OH-terminated α-cristobalite SiO2(101) with 4.9 single Si-OH groups per nm², band of the O-H stretch of hydrogen-bonded OH bonded to Si (the lower in wavenumber of 2 such; one mode per cell) at the reacting site after the step Mg-O-H* + Hf(NMe2)4 → Mg-O-Hf(NMe2)3* + HNMe2 (earlier: MgCp2 binds at O-H and loses Cp as CpH, then H2O replaces the grafted group's Cp with OH, releasing CpH), 1.6 nm² cell by GGA-PBEsol (remark: not checked against measurements; the product may have lower forms; rough, from few k-points) → integrated IR absorption intensity per cell, summed over both in-plane polarisations 2700 km/mol
amorphous Si3N4 with 4.3 NH2 and 4.3 NH per nm², band of the bend of NH bonded to two Si (mixed with the rock of CH3 bonded to N; antisymmetric Si-N stretch of NH bonded to two Si; one mode per cell) at the reacting site after the step N-H* + Hf(NMe2)4 → N-Hf(NMe2)3* + HNMe2, 1.2 nm² cell by rev-vdW-DF2 (remark: not checked against measurements; one small patch, and a learned potential made the glass; the product may have lower forms) → infrared intensity per cell for polarization perpendicular to the surface 17 km/mol
clean Ru(0001), band of the bend of CH bonded to two C and Ru (the 5th highest in wavenumber of 6 such; one mode per cell) at the reacting site before the step C5H5* → C5H4* + H* (earlier: Cp is adsorbed alone), 1.0 nm² cell by r2SCAN+rVV10 (remark: not checked against measurements) → infrared intensity per cell for polarization perpendicular to the surface 0.0 km/mol
amorphous InGaZnO4 slab bearing 6.9 OH per square nanometer of surface, band of the O-H stretch of OH bonded to Ga and Hf (one mode per cell) at the reacting site after the step O-H* + HfCl4 → O-HfCl3* + HCl, 1.2 nm² cell by GGA-PBEsol (remark: not checked against measurements; one small patch, and a learned potential made the glass; the product may have lower forms; rough, from few k-points) → integrated IR absorption intensity per cell, summed over both in-plane polarisations 36 km/mol
hydroxylated α-Al2O3(0001), with 15.3 bridging OH per nm², band of the bend of OH bonded to two Al (the highest in wavenumber of 4 such; one mode per cell) at the reacting site after the step O-H* + Si(nPr)Cl3 → O-Si(nPr)Cl2* + HCl, 1.4 nm² cell by rev-vdW-DF2 (remark: not checked against measurements; the product may have lower forms) → infrared intensity per cell for polarization perpendicular to the surface 2.5 km/mol
H-terminated diamond(111) (one H per surface C atom), band of the symmetric C-H stretch of CH3 bonded to N (6 modes per cell) at the reacting site after the step C-H* + Hf(NMe2)4 → C-Hf(NMe2)3* + HNMe2, 0.9 nm² cell by GGA-PBEsol (remark: not checked against measurements; the product may have lower forms) → infrared intensity per cell for polarization perpendicular to the surface 32 km/mol
clean (100) face of silicon with p(2×2)-ordered buckled dimers, band of the symmetric N-C stretch of CH3 bonded to N (the lower in wavenumber of 2 such; one mode per cell) at the reacting site after the step HfCp(NMe2)3 → Hf(C5H5)(NMe2)2* + NMe2*, 1.2 nm² cell by r2SCAN+rVV10 (remark: not checked against measurements; the product may have lower forms) → infrared intensity per cell for polarization perpendicular to the surface 3.5 km/mol
Ge(111) with each topmost Ge atom capped by a single H, band of the antisymmetric Si-C stretch of CH3 bonded to Si (mixed with the rock of CH3 bonded to Si; 2 modes per cell) at the reacting site after the step Ge-H* + SiMe3(NMe2) → Ge-SiMe3* + HNMe2, 1.2 nm² cell by GGA-PBEsol (remark: not checked against measurements; the product may have lower forms) → infrared intensity per cell for polarization perpendicular to the surface 0.0 km/mol
AlN(10-10) (bare), band of the C-H stretch of CH3 bonded to N (the 5th highest in wavenumber of 6 such; one mode per cell) at the reacting site after the step Hf(NMe2)4 → Hf(NMe2)3* + NMe2*, 0.9 nm² cell by HSE06-D3(BJ) (remark: not checked against measurements; this method's intensities are noisy here, and weak ones by twofold or more; the product may have lower forms) → infrared intensity per cell for polarization perpendicular to the surface 0.8 km/mol
amorphous HfO2 slab bearing 6.7 OH per square nanometer of surface, band of the rock of CH3 bonded to Si (mixed with the antisymmetric Si-C stretch of CH3 bonded to Si; bend of OH bonded to two Hf; the 2nd highest in wavenumber of 3 such; 2 modes per cell) at the reacting site after the step O-H* + SiMe3(NMe2) → O-SiMe3* + HNMe2, 1.2 nm² cell by rev-vdW-DF2 (remark: not checked against measurements; one small patch, and a learned potential made the glass; the product may have lower forms) → infrared intensity per cell for polarization perpendicular to the surface 9.0 km/mol
bare Rh(111), band of the rock of CH2 bonded to C and Zn (one mode per cell) at the reacting site after the step ZnEt2 → ZnEt* + Et*, 1.0 nm² cell by rev-vdW-DF2 (remark: not checked against measurements; the product may have lower forms) → infrared intensity per cell for polarization perpendicular to the surface 0.3 km/mol
clean Ir(111), band of the rock of CH2 bonded to C and Ir (mixed with the rock of CH3 bonded to C; one mode per cell) at the reacting site before the step ZnEt* → Zn* + Et* (earlier: ZnEt2 dissociates at its bond to Et), 1.0 nm² cell by r2SCAN+rVV10 (remark: not checked against measurements; noisy force constants) → infrared intensity per cell for polarization perpendicular to the surface 0.0 km/mol